First-principles data

compound & system & functional & remark & result \\
\hline
ZB GaAs & F substitutional on As, charge +1, spin 1/2, about Cs symmetry, nucleus: As with 4 Ga at 2.44 to 2.46 Å, 2.45 Å from the atom with the most spin, mean of 2 alike & r2SCAN on HSE06 geometries & this charge is never the stable one; the isotropic part lacks core polarization; in a test radical the isotropic part was over 25% off the all-electron value & isotropic ⁷⁵As hyperfine coupling a 77.4 MHz; axial ⁷⁵As hyperfine coupling b (A∥ = a + 2b) 18.0 MHz \\
gas-phase reaction TiCl3(Me-amd) → TiCl3 + Me-amd & Me-amd: N,N'-dimethylacetamidinato & a collision-limit estimate on CCSD(T)//PBE0-D3(BJ) & not checked against measurements; the program warned about an electronic state & log10 of an upper bound on the high-pressure rate constant in s⁻¹ (200 °C) -23.0; log10 of an upper bound on the high-pressure rate constant in s⁻¹ (300 °C) -15.6; log10 of an upper bound on the high-pressure rate constant in s⁻¹ (400 °C) -10.5 \\
In-Ga-Zn oxide (amorphous, 2:1:2 metal atomic ratio) & Zn atom (bonded to 4 O; 3.30 Å from the defect) at an O vacancy (charge 0; the missing O was bonded to 1 In and 2 Ga; nearest metals Ga at 1.6 Å, Ga at 1.6 Å, In at 2.7 Å, Ga at 3.2 Å and Zn at 3.3 Å) & LAK on r2SCAN geometries & such values missed their lab check; a learned potential made the glass; the sign means little, as η is near 1 & quadrupole coupling C_Q of ⁶⁷Zn -18.4 MHz \\
In-Ga-Zn oxide (amorphous, 10:1:1 metal atomic ratio) & O atom (bonded to 2 In and 1 Ga; 2.21 Å from the defect) at interstitial H (charge +1; as a hydroxyl; nearest metals In at 2.6 Å, In at 2.6 Å, Ga at 2.7 Å, In at 3.1 Å and Zn at 3.2 Å) & r2SCAN meta-GGA & not checked against measurements; a learned potential made the glass; without the cell's charged background, about 0.2 eV higher per unit of positive charge; with the core hole its sign may differ & initial-state O 1s binding-energy shift (relative to its element's mean in the defect-free film) 0.09 eV; initial-state O 1s binding-energy shift (relative to the same atom without the defect) 0.20 eV \\
anatase (TiO$_2$) & Mg substitutional on Ti, charge -1, spin 1/2, about C2v symmetry, nucleus: Mg with 6 O at 2.01 to 2.18 Å, part of the defect, 2.18 Å from the atom with the most spin & HSE06 hybrid DFT & this charge is never the stable one; the isotropic part lacks core polarization & isotropic ²⁵Mg hyperfine coupling a 1.48 MHz; axial ²⁵Mg hyperfine coupling b (A∥ = a + 2b) -0.26 MHz \\
the first transition state in the aqueous cleavage of the Si-N bond of Si(NH2)(OH)2-N(SiH3)2 (a cluster model of silicon nitride) by HF2⁻ & 3 further explicit waters, etchant at 1 mol/L, associative path; at this point: Si-F forms & ωB97M-V/SMD//B3LYP-D4 & - & Si-N Wiberg bond order (bond to the leaving group) 0.75; intrinsic atomic orbital charge on the central Si 1.84 e; intrinsic atomic orbital charge on the leaving N -1.33 e; Si-F Wiberg bond order (forming bond) 0.16 \\
sixth transition state in the aqueous cleavage of the Si-O bond of SiF3-OSi(NH2)3 (a cluster model of silicon oxynitride) by HF2⁻ & 3 further explicit waters, etchant at 1 mol/L, associative path; at this point: 4 H transfers & B3LYP-D4/C-PCM & - & Si-O distance (bond to the leaving group) 1.771 Å; magnitude of the imaginary frequency 561 cm-1 \\
amorphous In-Ga-Zn oxide (In:Ga:Zn = 1:3:2) & In atom (neighbours O at 2.00, 2.13, 2.17, 2.19 and 2.21 Å; nearest metal Ga at 3.05 Å; 5.24 Å from the defect) at an O vacancy holding one H (charge 0; as H on metal; the missing O was bonded to 1 In and 2 Ga; nearest metals Ga at 1.6 Å, Ga at 1.9 Å, In at 2.5 Å, Zn at 3.3 Å and In at 3.5 Å) & LAK on r2SCAN geometries & not checked against measurements; a learned potential made the glass; it may ionize in a larger cell; the isotropic part lacks core polarization; this form is never the stable one in HSE06 & isotropic ¹¹⁵In hyperfine coupling 62.0 MHz; principal ¹¹⁵In hyperfine value (smallest in size) 60.5 MHz; principal ¹¹⁵In hyperfine value (middle in size) 60.8 MHz; principal ¹¹⁵In hyperfine value (largest in size) 64.6 MHz \\